Calculated properties

1. monoclinic HfO2, tungsten at the hafnium position adjacent to silicon at the hafnium position, overall spin moment 1 μB when the defect charge is -1, 2 μB when it is -2, metastable arrangement when it is -2: DD-r²SCAN (remark: may be a broken-symmetry spin state; such values missed their lab check) vertical photoionization energy (electron release from charge -2) 2.14 eV
2. Si vacancy near the pseudomorphic Si0.5Ge0.5/Si(001) interface, site with 4 bonded Si neighbours, 2.0 Å into Si from interface 1: r2SCAN meta-GGA (remark: one site in one model; a nearby site is lower; a lower state of another sort isn't counted; the same calculation in HSE06 missed its lab check) effective correlation energy U (charge +1) 0.01 eV, effective correlation energy U (charge 0) 0.52 eV, effective correlation energy U (charge -1) 0.05 eV
3. zinc-blende BAs, manganese interstitial defect, Δμ_i = 0 for all elements, relative to the elemental phases: HSE06 hybrid DFT (remark: a lower state may be missing; a hybrid suits this metal reservoir poorly; not checked against measurements) formation energy with Fermi level in mid gap 3.54 eV, most stable charge with Fermi level in mid gap 1 e, formation energy with Fermi level at valence band top (charge +2) 2.34 eV, formation energy with Fermi level at valence band top (charge +1) 2.62 eV, formation energy with Fermi level at valence band top (charge 0) 3.66 eV, formation energy with Fermi level at valence band top (charge -1) 5.45 eV
4. Cl/Si0.5Ge0.5(100)-(2×1) at a coverage of one Cl on each dimer atom, etch step (*Ge)2GeCl2 → the surface without it + GeCl2(g) (GeCl2 leaving; once the site has reacted with 1 HCl), at the Ge that starts bonded to Cl at 2.17, Cl at 2.18, Ge at 2.45 and Ge at 2.46 Å, whose 2.45 Å bond breaks, whose 2.46 Å bond breaks, 1.22 nm² cell: r²SCAN+rVV10 (remark: this method missed its lab check on desorption; includes the strain of a crowded layer; one random arrangement of the alloy) reaction energy (to the separated products) 1.83 eV, desorption energy of the gaseous product 0.51 eV
5. aqueous cleavage of the Ge-O bond of GeH(GeH3)2-OH (a cluster model of germanium) by water, pure water, 3 explicit water molecules added, via the associative pathway: ωB97M-V/SMD//B3LYP-D4 (remark: this method missed its lab check) gas-phase electronic part of the Gibbs energy barrier at 25 °C 83.9 kJ/mol, continuum solvation part of the Gibbs energy barrier at 25 °C -24.8 kJ/mol, zero-point part of the Gibbs energy barrier at 25 °C -1.3 kJ/mol, thermal enthalpy part of the Gibbs energy barrier at 25 °C 0.7 kJ/mol, entropic (-TΔS) part of the Gibbs energy barrier at 25 °C 42.8 kJ/mol
6. h-BN, nitrogen monovacancy adjacent to carbon at the nitrogen position, at the measured lattice, charge +1, spin 1/2, about Cs symmetry, nucleus: C with 3 B at 1.51 to 1.54 Å, part of the defect and with the most spin: DD-PBE0 on HSE06 geometries isotropic ¹³C hyperfine coupling a 33.4 MHz, axial ¹³C hyperfine coupling b (A∥ = a + 2b) 54.1 MHz, net spin on the atom (in its Voronoi cell) 0.602 electrons
7. solution-phase equilibrium C2H6O2 + [TiO(H2O)5]²⁺ ⇌ [TiO(C2H6O2)(H2O)3]²⁺ + 2 H2O (solvent: water), ligand, in any protonation state: ethylene glycol: PBE0-D3(BJ)/SMD//B3LYP-D4 with 12 explicit outer waters (remark: not checked against measurements, and ωB97M-V/SMD's mean absolute error on binding constants is 2.5 log units) log10 of the equilibrium constant at 25 °C 2.9
8. Al on the Si site near the interface of SiO2 on Si3N4, 1.1 Å from interface 2 in a-SiO2, coordinated by 1 N and 3 O: HISS (remark: one site in one model; the same calculation in HSE06 missed its lab check) transition level above valence band of amorphous Si3N4 (0/-1) 0.57 eV
9. amorphous InGaZnO4 (cooled at 270 K/ps), In atom (bonded to 6 O; 3.53 Å from the defect) (the higher in coupling of 2 such) at an O vacancy with one H 2.7 Å away (charge -1; as H on metal; the missing O was bonded to 1 In, 1 Ga and 1 Zn; the metals nearest to the vacant site are In at 1.3 Å, Ga at 1.6 Å, Zn at 2.7 Å, In at 3.1 Å and Ga at 3.4 Å): r2SCAN meta-GGA (remark: such values missed their lab check, which had only other elements; a learned potential made the glass; metals trap two of the electrons, and in HSE06 such forms are almost never as stable as charge +1; the sign means little, as η is near 1) quadrupole coupling C_Q of ¹¹⁵In -191 MHz, field-gradient asymmetry η 0.94
10. diamond-cubic Ge (Fd-3m), interstitial Mn, at the measured lattice, charge +1, spin 2, about C3v symmetry, nucleus: Mn with 10 Ge at 2.46 to 2.89 Å, part of the defect and with the most spin: HSE06 hybrid DFT (remark: not checked against measurements) quadrupole coupling eQVzz/h of ⁵⁵Mn -50.0 MHz, field-gradient asymmetry η 0.00
11. TaCl5* on TaSi2(10-12) (Si-terminated) with 7.9 Cl per nm² pre-adsorbed, A = 1.53 nm²: optB88-vdW//rev-vdW-DF2 (remark: the same calculation in rev-vdW-DF2 missed its lab check on clean surfaces; the surface itself rearranges; the layer rearranges into a lower form than its reference; may include a further rebuilding of the surface) adsorption energy (negative if bound) -0.59 eV
12. (0001)-oriented β-Si3N4 with surface concentrations of 6.0 × 10¹⁴ NH2/cm² and 6.0 × 10¹⁴ NH/cm², Ti atom (in Cl3H5HfN3Ti; bonded to 2 N and 3 Cl, and to N of the surface) of the adsorbed product of the step Hf-N-H* + TiCl4 → Hf-N-TiCl3* + HCl (earlier: HfCl4 binds at N-H and loses Cl as HCl, then NH3 replaces the grafted group's Cl with NH2, releasing HCl (three times)), surface coverage 0.67 nm⁻²: r²SCAN ΔSCF on r²SCAN+rVV10 geometries (remark: not checked against measurements; the product may have lower forms; less sure for a transition metal in a compound) initial-state part of the Ti 2p3/2 shift (relative to Ti bonded to 4 Cl in gaseous TiCl4) -2.99 eV
13. amorphous indium-gallium oxide (1:2 In:Ga), O atom (bonded to 3 Ga; 2.86 Å from the defect) at an O vacancy (charge +2; the missing O was bonded to 3 Ga; nearest metals Ga at 1.9 Å, Ga at 2.1 Å, Ga at 2.4 Å, Ga at 3.1 Å and In at 3.3 Å): r2SCAN meta-GGA (remark: not checked against measurements; a learned potential made the glass; without the cell's charged background, about 0.2 eV higher per unit of positive charge; with the core hole its sign may differ) initial-state O 1s binding-energy shift (relative to its element's mean in the defect-free film) 0.52 eV, initial-state O 1s binding-energy shift (relative to the same atom without the defect) 0.20 eV
14. Si3H8* → SiH3SiH2* + SiH3* on silicon-terminated C54-TiSi2(111) with 3.7 preadsorbed N(CH3)2/nm², A = 1.36 nm²: harmonic transition-state theory on RPBE//rev-vdW-DF2 (remark: the layer rearranges into a higher form than its reference, and a lower one may exist; a lower path, on which other bonds change too, may exist) log10 of the backward rate constant in s⁻¹ (300 °C, per site at unit coverages) 2.6
15. a Si dangling bond (backed by three Si) near the interface of HfSiO4 on Si(001), 0.5 Å into the Si from interface 2, the lower (001) face of Si against HfSiO4, total charge +1, reaction: Si-H → bare Si + H in a nearby bond: r2SCAN meta-GGA (remark: one path at one site in one model; only H's modes are counted; the same calculation in HSE06 missed its lab check) zero-point correction to the forward barrier (with hydrogen) -0.060 eV, zero-point correction to the forward barrier (with deuterium) -0.043 eV, zero-point correction to the reverse barrier (with hydrogen) -0.063 eV, zero-point correction to the reverse barrier (with deuterium) -0.045 eV, zero-point correction to the reaction energy (with hydrogen) 0.003 eV, zero-point correction to the reaction energy (with deuterium) 0.002 eV
16. hexagonal La2O3, oxygen monovacancy adjacent to aluminum at the lanthanum position, charge 0, at a 4-fold site of O, C1 but nearly Cs symmetry, atom: the defect's Al, with 3 O as neighbours: r2SCAN meta-GGA single-atom (Einstein) wavenumber (stiffest axis, with all other atoms held) 409 cm-1, single-atom (Einstein) wavenumber (middle axis, with all other atoms held) 375 cm-1, single-atom (Einstein) wavenumber (softest axis, with all other atoms held) 339 cm-1
17. reaction PtCl2(CO)2* → PtCl2(CO)* + CO* on Si-terminated PtSi(011) (axes b < a < c) precovered with 3.8 N(CH3)2 per nm², A = 1.58 nm²: RPBE//rev-vdW-DF2 (remark: an adsorbed state may be short-lived; it may split as it lands; DFT didn't follow the whole path; the reactant is unbound in this method, so this means little) activation barrier from the adsorbed reactant 0.78 eV
18. second transition state in the aqueous cleavage of the Si-O bond of Si-OH at a corner of the cube Si8O12, whose other corners bear H (a cluster model of SiO2) by HF, 3 further explicit waters, etchant at 1 mol/L, associative path; at this point: 2 H transfers: ωB97M-V/SMD//B3LYP-D4 Si-O Wiberg bond order (bond to the leaving group) 0.71, intrinsic atomic orbital charge on the central Si 1.91 e, intrinsic atomic orbital charge on the leaving O -0.87 e
19. amorphous mixed oxide of indium, gallium and zinc in the atomic proportions 4:1:1, In atom (bonded to 6 O at 2.08 to 2.23 Å), undefected host, quenched structure no. 5: r²SCAN with semicore states (remark: such values missed their lab check, which had only other elements; a learned potential made the glass) quadrupole coupling C_Q of ¹¹⁵In 183 MHz
20. beta-Ga2O3 (C2/m), C on O's site next to Si on Ga's site, charge 0, at a 3-fold site of O and a 4-fold site of Ga, C1 symmetry, local vibrational mode: the 2nd highest of 4: PBEsol at r²SCAN's lattice (remark: its lab check passed, but had no case like this; may lie within the host's longitudinal optical band) harmonic wavenumber 822 cm-1
21. the aqueous equilibrium [Zn(C3H4N2)2(H2O)4]²⁺ + C3H4N2 ⇌ [Zn(C3H4N2)3(H2O)3]²⁺ + H2O, ligand, in any protonation state: imidazole: PBE0-D3(BJ)/SMD//B3LYP-D4 with 12 explicit outer waters (remark: the same calculation in ωB97M-V/SMD missed its lab check; the method's mean absolute error on like measurements is 3.3 log units) log10 of the binding constant at 25 °C 4.0
22. Os1 Si1 (Pm-3m), freestanding 2.29-nm-thick (110)-oriented thin film, 11-atomic-layer-thick film: PBEsol + non-self-consistent spin-orbit coupling on rescaled r²SCAN geometries density of states at the Fermi level 0.298 states/(eV atom)
23. c-Si, substitutional selenium adjacent to substitutional gold, charge +2, spin 1/2, about Cs symmetry, nucleus: Au with 3 Si at 2.41 to 2.43 Å and 1 Se at 2.71 Å, part of the defect, 2.41 Å from the atom with the most spin: HSE06 hybrid DFT (remark: transition-metal guests' couplings missed their lab check) principal ¹⁹⁷Au hyperfine value (smallest in size) -7.72 MHz, principal ¹⁹⁷Au hyperfine value (middle in size) -63.3 MHz, principal ¹⁹⁷Au hyperfine value (largest in size) -68.0 MHz, core-polarization part of the isotropic ¹⁹⁷Au hyperfine coupling -2.27 MHz
24. diamond(111), with one H on each top C atom, after replacing 1.1 H per nm² by Cl, cell area 0.88 nm²: HSE06//r²SCAN+rVV10 (remark: r2SCAN+rVV10 missed its lab check on level shifts) highest occupied level of the slab's upper half (relative to vacuum) -4.71 eV, lowest unoccupied level of the slab's upper half (relative to vacuum) -0.72 eV